Simulation summary

| compound | system | functional | remark | defect segregation energy with respect to bulk IrAl (negative = bound) [eV] |
|---|---|---|---|---|
| diffusion of the pair of substitutional Mn and a vacancy on Al sites along the Σ3 (112)[1-10] symmetric tilt grain boundary in CsCl-type IrAl | - | DFT-r2SCAN | not checked against measurements | 0.46 |
| diffusion of the Ir self-interstitial along the coincidence interface of IrAl(110) with O-terminated α-quartz SiO2(0001) | 10:6 surface unit cells, twist angle 0°, in-plane strain in SiO2 of 1.4% and -0.6% | RPBE | the same calculation in r2SCAN missed its lab check; an idealized interface; metastable, as the host can rebuild around the defect | -5.46 |